Within r2SCAN on HSE06 geometries, N on O's site next to N on O's site in HfO2 in Pca21 (charge -1, spin 1/2, on the O site with 3 Hf at a mean 2.10 Å and the O site with 4 Hf at a mean 2.18 Å, about C1 symmetry, nucleus: O with 3 Hf at 2.02 to 2.16 Å, 2.71 Å from the atom with the most spin) (remark: this charge is never the stable one; the electron may be partly the host's own; in a test radical the isotropic part was over 25% off the all-electron value) is found to have an isotropic ¹⁷O hyperfine coupling a of -10.6 MHz and an axial ¹⁷O hyperfine coupling b (A∥ = a + 2b) of -5.68 MHz.
Within r2SCAN on HSE06 geometries, an oxygen–hafnium defect pair (O_i–Hf_Zr) in monoclinic ZrO2 in #14 (charge +1, spin 1/2, about C1 symmetry, nucleus: O with 1 O at 1.37 Å, 2 Zr at 2.19 to 2.58 Å and 1 Hf at 2.81 Å, part of the defect and with the most spin) (remark: this charge is never the stable one; in a test radical the isotropic part was over 25% off the all-electron value) is found to have an isotropic ¹⁷O hyperfine coupling a of -68.2 MHz and an axial ¹⁷O hyperfine coupling b (A∥ = a + 2b) of -93.8 MHz.